Calculated properties

D03 Fe3Ga by r2SCAN -> magnetization M 1.91 Bohr magnetons per atom
delta-GaSe by PBE+D3(BJ) -> lattice parameter a 3.772 Å, unit cell dimension c 31.82 Å, density 5.038 g/cc, average nearest-neighbor distance ⟨dNN⟩ 2.459 Å; vs observed: a = 3.755, c = 31.99 Å (δ, single crystal, X-ray diffraction); GaSe (hexagonal (lamellar)): density 5.01 g/cm³
ordered Hg0.5Zn0.5Te (P3m1), uniaxially strained by +1.5% along [0001] by Stillinger-Weber (force field) -> volume 31.1 Å^3/atom
ordered PbS0.25Se0.25Te0.5 (C2/m) by LDA (remark: doubtful: it includes the strain energy of another functional's geometry) -> formation enthalpy -0.41 eV/atom
AgCuSn2 (P4mm) by PBE+SOC -> calculated band gap Eg 0.00 eV
ordered Zr0.25Ti0.75O2 (Cmmm) by rigid-ion Morse (force field) -> volume 11.0 Å^3/atom
Mg4HfSnSi2N8 (P1) by PBE -> electron effective mass m* 0.34 m₀
Al2NP (R3m), uniaxially strained by +1% along [1-100] by r2SCAN -> unit cell dimension c 17.33 Å, density 2.728 g/cc, average nearest-neighbor distance ⟨dNN⟩ 2.025 Å, minimum distance from P to its nearest neighbors 2.247 Å, largest P–ligand distance in the first coordination shell 2.337 Å, mean transverse strain ε_trans -0.225 %
spinel CuGa2O4 (Fd-3m) by PBEsol -> magnetization M 0.14 Bohr magnetons per atom
YPaO4 (I41/amd), +3% biaxial strain in the (001) plane by r2SCAN -> wavenumber of the lowest-lying optical phonon at the Brillouin zone centre (negative if imaginary) 123.1 cm⁻¹, average high-frequency dielectric constant 5.035, directionally averaged long-wavelength refractive index 2.244, optical birefringence (extraordinary minus ordinary) 0.009
NbS3SeW (P3m1) by LDA -> DOS within ~0.2 eV of EF 0.436 states/eV per atom
AgCrS4W (P2/m) by PBE -> DOS within ~0.2 eV of EF 0.308 states/eV per atom, spin polarization near the Fermi level -40.65 %, highest spin moment of any atom 2.248 Bohr magnetons
SSeW, ultrathin sheet by HSE06 -> calculated smallest direct gap 2.401 eV
Au2PbSb2 (Cmcm) by PBE -> DOS within ~0.2 eV of EF 0.534 states/eV per atom
TaSiC2 (P3m1), +1.5% biaxial strain in the (0001) plane by AM05 (remark: doubtful) -> DOS within ~0.4 eV of EF 0.185 states/eV per atom
Sn2SiGe3 (Imm2), -1% biaxial strain in the (001) plane by PBEsol -> largest Ge–ligand distance in the first coordination shell 2.616 Å, strain perpendicular to the (001) plane 0.856 %
Al2GaSb3 (P3m1), uniaxially strained by -2.4% along [0001] by PBE -> calculated band gap Eg 0.17 eV
L12 TaIr3 (Pm-3m) by SevenNet-0 (machine-learned potential) -> formation enthalpy -0.68 eV/atom
ordered In0.75Ga0.25Se (P3m1) by HSE06@PBE -> calculated band gap Eg 0.99 eV
AgSn2 (I4/mmm) by PBEsol -> formation enthalpy 0.00 eV/atom
Fe2Ni (P-3m1) by PBE -> density 8.172 g/cc, average nearest-neighbor distance ⟨dNN⟩ 2.521 Å, lattice parameter a 2.525 Å, unit cell dimension c 6.270 Å, minimum pair distance r_min around Ni sites 2.521 Å
BiCoO3 (R3c), biaxially strained by -2% in the (0001) plane by MACE-MPA-0 (machine-learned potential) -> strain energy per atom 5.551 meV atom⁻¹, average in-plane stress (tensile positive) -3.629 GPa
HfMg2O6Si (Cc) by r2SCAN -> calculated band gap Eg 5.37 eV
NbW7 (P-4m2) by PBE -> formation enthalpy 0.09 eV/atom